{"formula": "a regular Hf-O bond near the interface of HfSiO4 on Si(001)", "case": "1.4 Å into the amorphous HfSiO4 from interface 1, the upper (001) face of Si against HfSiO4, total charge 0, reaction: Hf-O + H2 → Hf-H + H-O", "xc": "HSE06 + transition-state theory with a kT/h prefactor", "remark": "one path at one site in one model; not checked against measurements", "base-10 logarithm of the zero-point-corrected forward rate in s⁻¹ at 125 °C": -19.8, "base-10 logarithm of the zero-point-corrected forward rate in s⁻¹ at 400 °C": -6.2, "log10 of the backward rate constant in s⁻¹, including ZPE correction, at 125 °C": 10.2, "log10 of the backward rate constant in s⁻¹, including ZPE correction, at 400 °C": 11.6}
{"formula": "•Ge≡Si3 dangling-bond center close to the SiO2/relaxed Si0.75Ge0.25(001) interface", "case": "0.5 Å into the Si0.75Ge0.25 from interface 2, total charge 0, reaction: Ge• + H2O → Ge-OH + H", "xc": "HISS + transition-state theory with a kT/h prefactor", "remark": "one path at one site in one model; the released atom ends up bonded, not free; not checked against measurements", "base-10 logarithm of the zero-point-corrected forward rate in s⁻¹ at 125 °C": -10.7, "base-10 logarithm of the zero-point-corrected forward rate in s⁻¹ at 400 °C": -0.8}